DFT results

GaAlNAs (P3m1), neutral Ga vacancy (4-fold site), 32-atom cell; DFT-PBE; electronic density of states near the Fermi level (within about 0.4 eV) 0.135 states/eV per atom
Mo2S3Se (P2/m, no. 10); PBE+D3(BJ) (remark: doubtful); average electron effective mass 0.70 mₑ
Ge2SiC3 (Cm, no. 8); MACE-MPA-0 (machine-learned potential); compression modulus 140 GPa
Ni2PdAu intermetallic (Pmm2, no. 25); DFT-PBEsol; net magnetization 0.37 Bohr magnetons per atom
cubic strontium titanate, Fe_Ti, substituted fraction x = 1/8; PBE+U; calculated energy of the lowest unoccupied state relative to the highest occupied state 0.000 eV
MgLaGa (P31m), Sn substituting for Mg, 1 in 9; DFT-PBEsol; energy of substitution -0.41 eV
Mg2CdO3 (P-3m1), (10-10) surface, 7.9 Å film; DFT (LDA); mean nearest-neighbour distance 1.980 angstrom; film thickness t from the outermost nuclear positions 6.841 angstrom; separation of the closest pair of atoms 1.877 angstrom
iron nickel boride FeNiB2 (Amm2, no. 38), (0 1 0)-oriented surface, film thickness 7.1 Å; DFT-PBEsol; mean nearest-neighbour distance 1.925 angstrom; film thickness t from the outermost nuclear positions 5.675 angstrom; separation of the closest pair of atoms 1.752 angstrom
HfSi2C3 (Cmc21, no. 36), (1 1 0)-oriented surface, film thickness 9.9 Å; PET-OMat-S+D3(BJ) (machine-learned potential); surface formation energy 2.42 J m⁻²
molybdenum tungsten sulfide Mo3WS8 (Imm2, no. 44), V_S^{0} (site 4 of 4), 24-atom cell, chemical potentials of the pure elements; PET-OMAD-S+D3(BJ) (machine-learned potential); defect formation energy 3.65 eV
LiSbS2 (C2/c), (001) surface, 5.5 Å film; PBE+D3(BJ); electron affinity 3.92 eV
cadmium indium aluminum oxide CdInAlO4 (R3m, no. 160); DFT-PBE; elastic tensor component C13 118.0 GPa; elastic tensor component C33 270.6 GPa; elastic tensor component C44 24.50 GPa; isotropic Poisson ratio (VRH) 0.383; isotropic aggregate VP 5.812 km/s; polycrystalline shear wave velocity 2.534 km/s